Computed values

When InAl3As4(11-20) surface in P3m1, no. 156 (d_slab = 6.1 Å) is calculated with N12-SX, the valence band maximum below the vacuum level is 5.68 eV.
We ran r²SCAN on a neutral vacant Sb site (11-fold site) in Cs2Sb in Pnma, no. 62 (Cs-rich case, periodic cell with 48 atoms) and found that its formation enthalpy is 0.35 eV.
We ran HSE03 on a (110) film of LaSb (about 15 Å thick, with Gd for the outermost La) and found that its calculated energy band gap is 0.00 eV.
When Si-site Al (next to 6 Pt and 3 Zr) in Zr3Pt4Si4 in C2/m, no. 12 (substituted fraction x = 1/12) is calculated with PBEsol (remark: doubtful: it relaxed to a cell whose proportions differ from the given one's by over 8%), the substitution energy E_sub is -0.05 eV.
We ran HSE12s on a neutral vacant Sn site in a sheet of Cu2SnCl6 (supercell size: 36 atoms) and found that its electron affinity is 5.39 eV.
We ran r²SCAN on Sn-site Ga in Zr6IrSn2 in P-62m, no. 189 (substituted fraction x = 1/6) and found that its substitution energy E_sub is 0.25 eV.
When TaW2MoP4 in P-6m2, no. 187 is calculated with PBEsol (remark: without LO-TO splitting), the maximum zone-center phonon frequency (no LO-TO splitting) is 448 1/cm.
When a neutral vacant Ca site in CaLaCo4P4 in P4/mmm, no. 123 (supercell size: 40 atoms) is calculated with HISS, the electronic DOS in a window of about ±0.4 eV centered on the Fermi energy is 0.282 states/eV per atom, the electron spin polarization in an energy window around EF is 4.27 %, the net spin magnetization integrated over the cell is 20.79 Bohr magnetons and the largest on-site spin moment is 1.422 Bohr magnetons.
We ran PET-MAD-S 1.6 (machine-learned potential) on a neutral vacant W site (next to 4 Ga and 6 Si) in W2GaSi3 in P4mm, no. 99 (24-site supercell, all Δμ = 0 relative to the elemental phases) and found that its formation enthalpy is 2.89 eV.
When La5Se4S(100) surface in I4/mmm, no. 139 (d_slab = 8.5 Å) is calculated with HISS, the calculated energy band gap is 0.00 eV.
When HfTiFeIr in F-43m is calculated with MACE-MPA-0 (machine-learned potential), the B0 is 173 GPa.
When the (001) surface of FePSe in P21/c (7.9 Å film) is calculated with r²SCAN, the electron work function is 4.93 eV.
When Zr-site Mo in Zr2V3Al in R-3m, no. 166 (12.5% Mo-doped) is calculated with r²SCAN, the electronic DOS in a window of about ±0.4 eV centered on the Fermi energy is 1.346 states/eV per atom.
We ran BEEF-vdW on a (010) film of SrNiF4 (about 7 Å thick (on the ordered crystal's own axes), with Br for the outermost F) and found that its electron affinity is 6.00 eV.
We ran r²SCAN on AuIn2 in I4/mcm, no. 140 (remark: doubtful) and found that its electronic DOS in a window of about ±0.4 eV centered on the Fermi energy is 0.313 states/eV per atom.
We ran HSE06 on Mo-site Sb (8-fold site) in a sheet of MoSTe (substituted fraction x = 1/12) (remark: doubtful) and found that its valence band maximum below the vacuum level is 5.37 eV.
We ran PBEsol on CuLi4 in I4/m, no. 87 and found that its electronic DOS in a window of about ±0.4 eV centered on the Fermi energy is 0.387 states/eV per atom.
When PtAu3 in Pmmm, no. 47 is calculated with PET-OMat-S (machine-learned potential), the ΔEf is 0.01 eV per atom.
We ran HSE06 on neutral interstitial Cu in InGa5P6 in P-4m2, no. 115 (24-site supercell, all Δμ = 0 relative to the elemental phases) (remark: doubtful: it includes the strain energy of another functional's geometry) and found that its formation enthalpy is 2.31 eV.
We ran HSE06 on Ba2MnO3 in C2/c, no. 15 (remark: not the ground state) and found that its ΔEf is -2.38 eV per atom.
When Bi-site Pb in Ti2Bi in I4/mmm, no. 139 (substituted fraction x = 1/10) is calculated with MS1, the electronic DOS in a window of about ±0.4 eV centered on the Fermi energy is 1.126 states/eV per atom.
We ran r2SCAN+rVV10 on a two-dimensional (2D) nanosheet of MnTa2F12 in P-1, no. 2 (thickness 1 layer) and found that its calculated energy band gap is 3.50 eV.
We ran MACE-MPA-0 (machine-learned potential) on BaSrNiMoO6 in F-43m, no. 216 and found that its B0 is 130 GPa.
When Pb5SSe4 in P-1, no. 2 is calculated with SCAN0, the calculated energy band gap is 1.55 eV.
We ran TM on HfPd2Au in P4/mmm and found that its calculated energy band gap is 0.00 eV.
When CuPd5Au6In4 in Fmmm, no. 69 is calculated with PET-OMAD-S (machine-learned potential), the B0 is 148 GPa.
We ran MACE-MPA-0 (machine-learned potential) on Mo-site Hf (site 2 of 2) in V5Mo3 in P4/mmm, no. 123 (substituted fraction x = 1/12) and found that its substitution energy E_sub is 1.10 eV.
When Y2GeCl2 in R-3m, no. 166 is calculated with HSE06+D3, the calculated energy band gap is 0.57 eV.
We ran r2SCAN+SOC on Te-site S in Pd3Te4 in Fd-3m, no. 227 (3.12% S-doped) and found that its electronic DOS in a window of about ±0.4 eV centered on the Fermi energy is 0.526 states/eV per atom.
When Ba2MgH6(111) surface in Fm-3m, no. 225 (d_slab = 18.4 Å) is calculated with rev-vdW-DF2, the valence band maximum below the vacuum level is 3.94 eV.
We ran r2SCAN-L on a (110) film of MgIrZn (about 9 Å thick, with In for the outermost Mg) and found that its electronic DOS in a window of about ±0.2 eV centered on the Fermi energy is 0.549 states/eV per atom.
When the (100) surface of LaMn2SiN in Cmcm (3.8 Å film) is calculated with r²SCAN (remark: not the ground state), the electronic DOS in a window of about ±0.2 eV centered on the Fermi energy is 0.666 states/eV per atom and the largest on-site spin moment is 2.904 Bohr magnetons.